Computed values

[r²SCAN+rVV10] PtPbBr6 (C2/c, No. 15): total magnetic moment per atom = 0.00 μB per atom
[r²SCAN+rVV10] InGd3O (Pm-3m, No. 221): total magnetic moment per atom = 0.00 μB per atom
[r²SCAN] WBi6O12 (R-3, No. 148): cell volume per atom = 15.5 Å^3/atom
[HSE06+D3] chalcopyrite GaLiTe2: total magnetic moment per atom = 0.00 μB per atom
[r²SCANh] Zn7Mg40BaN32 (Imm2, No. 44): calculated band-gap energy = 1.59 eV
[r²SCAN] B2 AgSc, (211) facet: specific surface energy = 1.36 J/m^2
[r²SCAN+rVV10] ordered Mg0.5Cd0.25Zn0.25S (I-42m, No. 121), neutral zinc vacancy (V_{Zn}): net magnetic moment of the vacancy supercell relative to the pristine supercell = 0.00 Bohr magnetons
[r²SCAN+rVV10] X2-Sc2SiO5: cell volume per atom = 11.6 Å^3/atom